Calculated properties

| crystal | space group | case | observed | theory | remark | result |
|---|---|---|---|---|---|---|
| Sc₄Sb₃Se | Cmmm, #65 | - | - | vdW-DF3-opt2 | - | E_f -1.17 eV/atom |
| titanium chromium carbide (Ti₂Cr₂C₃) | R-3m, #166 | - | - | PBEsol+DMFT | - | largest local d moment surviving at long times in the paramagnet 0.351 Bohr magnetons; instantaneous d-shell moment (maximum over sites) 1.932 Bohr magnetons; ratio of the quasiparticle effective mass to the band mass 1.262 |
| Fe₃Pd intermetallic | Immm, #71 | - | - | revTPSS | - | computed band gap 0.00 eV |
| Ba₂PtO₂F₂ | I4/mmm, #139 | - | - | SCAN+rVV10 | - | density of electronic states g(E) within roughly 0.2 eV on either side of the Fermi level 0.354 states/eV per atom |
| rubidium thallium zinc antimonide (RbTlZn₂Sb₂) | P-3m1, #164 | - | - | HSE | doubtful: it includes the strain energy of another functional's geometry | E_f -0.26 eV/atom |
| SiC | P3m1 | +2.25% shear strain between [11-20] and [0001] | unstrained SiC (hexagonal, P63mc): refractive index = 2.68 (single crystal, at 495.9 nm, 298 K) | MVS | - | lowest photon energy hν with α ≥ 10 μm⁻¹ 5.271 eV; R(589 nm) 19.44 %; n(589 nm) 2.577; k (589 nm) 0.000; n(193 nm) 3.744; k (193 nm) 0.937 |
| Sc₃CoAu₂ intermetallic | P4/mmm, #123 | - | - | GGA-PBEsol | - | E_f -0.66 eV/atom |
| PdSn3Bi3 | I4mm | - | - | HSE | - | E_f 0.00 eV/atom |
| CH₇P₇O₄ | Pc, #7 | pressure: 1.5 GPa | - | HSEsol | - | computed lowest direct bandgap 2.098 eV |
| potassium palladium sulfide (K₂PdS₂) | Immm, #71 | - | - | rSCAN | doubtful: it includes the strain energy of another functional's geometry | E_f -1.07 eV/atom |
| TiZrAl₄ intermetallic | F-43m, #216 | - | - | PET-OMAD-S (machine-learned potential) | - | lowest optical phonon frequency at Γ (imaginary shown as negative) 135.2 cm^-1 |
| NaLi2LaBi2 | P-3m1 | - | - | optB86b-vdW | doubtful: the gap is so narrow that the bands may be inverted | directionally averaged hole effective mass (harmonic mean) 0.278 mₑ |
| CuPdAu₇ intermetallic | P-31m, #162 | - | - | MS1 | - | computed band gap 0.00 eV |
| magnesium gallium tin nitride (MgGa₂SnN₄) | Pmm2, #25 | - | - | GGA-PBEsol | - | Debye temperature ΘD from the average sound velocity 524.6 K |
| C₁₄H₂₄Pb₂ | C2/m, #12 | - | - | rVV10 | doubtful | directionally averaged hole effective mass (harmonic mean) 3.442 mₑ |
| C3H3N7S3 | P-1 | - | - | HSE06+D3(BJ) | - | volume per atom 13.8 Å^3/atom |